Calculated properties

1. CGaMo2 (No. 166): PBEsol+DMFT largest persistent d-electron local moment in the paramagnet 0.147 μ_B, largest instantaneous d-shell moment m_inst 1.754 μ_B, quasiparticle mass enhancement 1.119
2. PtCo2Ge4 (R-3m): HISS computed bandgap energy 0.00 eV
3. Al2HfNi2Pd2Ti (No. 31), -1% biaxial strain in the (001) plane: r2SCAN lattice parameter a 4.297 Å, lattice parameter b 8.626 Å, c 6.213 Å, D_calc 8.805 g/cm³, nearest-neighbor distance averaged over all atoms 2.592 Å, shortest Al–neighbor distance in the first coordination shell 2.568 Å
4. La2Pd3PtAgGa3 (Cm), -1% biaxial strain in the (001) plane: PBEsol volume 19.1 Å³/atom
5. BaNi2Ga5 (Immm): optPBE-vdW electronic DOS in a window of about ±0.2 eV centered on the Fermi energy 0.356 states/eV per atom
6. S2Se4TaTi2 (No. 156): r2SCAN+D3(BJ) heat of formation -1.18 eV per atom
7. Al2CCr5N2 (No. 166): HSE06 (remark: not the ground state) electronic DOS in a window of about ±0.2 eV centered on the Fermi energy 0.229 states/eV per atom, spin polarization around the Fermi energy -33.51 %, largest single-site spin moment (m_max) 2.586 μ_B
8. Co3Ni5 (P4/mmm): MACE-MPA-0 (machine-learned potential) softest optical mode frequency at q = 0 (negative if unstable) 86.91 1/cm
9. K2NaGeOF5 (I4mm), +1.5% biaxial strain in the (110) plane: HSE06 lattice parameter a 5.845 Å, c 8.559 Å, D_calc 3.236 g/cm³, nearest-neighbor distance averaged over all atoms 2.085 Å, shortest K–neighbor distance in the first coordination shell 2.914 Å, maximum first-shell K–neighbour separation r_max 3.050 Å
10. GeLi2S3 (No. 44): MS-PBEl average electron effective mass 0.46 m0
11. Cd3MgTe4 (No. 115): vdW-DF-cx volume 34.2 Å³/atom
12. FeGaPt2 (No. 139): WC electronic DOS in a window of about ±0.2 eV centered on the Fermi energy 0.726 states/eV per atom, average electron speed at the Fermi level 3.241 10⁵ m/s, spin polarization around the Fermi energy -66.14 %, largest single-site spin moment (m_max) 2.843 μ_B
13. Ga2Mg3P4 (No. 15), at 6 GPa: HSE06 computed bandgap energy 1.23 eV
14. Au2Mg2Pb2Sr (No. 166): optB88-vdW (remark: doubtful: it includes the strain energy of another functional's geometry) heat of formation -0.43 eV per atom
15. GeSi5Sn6 (No. 156): PET-MAD-S 1.6 (machine-learned potential) compression modulus 56 GPa
16. C4O2S4 (No. 14): LDA computed bandgap energy 2.42 eV